DFT results

## ordered Hf0.5Zr0.5O2 (#4), substitutional silver impurity at the hafnium site, an ordered alloy, with the pure elements as reservoirs
rev-vdW-DF2 with HSE06 band edges results
remark: not checked against measurements
defect formation energy E^f for a mid-gap Fermi level: 10.14 eV
energetically most favorable charge state, Fermi level halfway between VBM and CBM: -2 e

## cristobalite-like GeSe2 (#122), platinum in an interstitial position, with the pure elements as reservoirs
rev-vdW-DF2 with HSE06 band edges results
remark: a lower state may be missing; not checked against measurements
defect formation energy E^f for a mid-gap Fermi level: 0.55 eV
energetically most favorable charge state, Fermi level halfway between VBM and CBM: 0.00 e

## C-type Sc2O3, substitutional bromine impurity at the oxygen site, with the pure elements as reservoirs
rev-vdW-DF2 with HSE06 band edges results
remark: not checked against measurements
defect formation energy E^f for a mid-gap Fermi level: 5.30 eV
energetically most favorable charge state, Fermi level halfway between VBM and CBM: 1 e

## zincblende ZnTe, substitutional platinum impurity at the zinc site, with the pure elements as reservoirs
HSE results
remark: a hybrid suits this metal reservoir poorly; not checked against measurements
defect formation energy E^f for a mid-gap Fermi level: 1.74 eV
energetically most favorable charge state, Fermi level halfway between VBM and CBM: -1 e
E_form at the VBM (q = +1): 1.75 eV
E_form at the VBM (q = 0): 1.93 eV
E_form at the VBM (q = -1): 2.90 eV
E_form at the VBM (q = -2): 4.65 eV

## Zn4SeS3 (P-43m), Br on Se's site, an ordered alloy, with the pure elements as reservoirs
r2SCAN with HSE06 band edges results
remark: not checked against measurements
defect formation energy E^f for a mid-gap Fermi level: 0.33 eV
energetically most favorable charge state, Fermi level halfway between VBM and CBM: 1 e

## tetragonal TiPbO3, substitutional cerium impurity at the lead site, with the pure elements as reservoirs
r2SCAN with HSE06 band edges results
remark: not checked against measurements
defect formation energy E^f for a mid-gap Fermi level: -6.00 eV
energetically most favorable charge state, Fermi level halfway between VBM and CBM: 1 e

## MgAl2O4 spinel (Fd-3m), interstitial Pt, with the pure elements as reservoirs
rev-vdW-DF2 with HSE06 band edges results
remark: a lower state may be missing; not checked against measurements
defect formation energy E^f for a mid-gap Fermi level: 8.32 eV
energetically most favorable charge state, Fermi level halfway between VBM and CBM: 0.00 e

## ordered AlSb0.5As0.5 (#115), substitutional chromium impurity at the aluminum site, an ordered alloy, with the pure elements as reservoirs
r2SCAN+rVV10 with HSE06 band edges results
remark: not checked against measurements
defect formation energy E^f for a mid-gap Fermi level: 1.56 eV
energetically most favorable charge state, Fermi level halfway between VBM and CBM: 0.00 e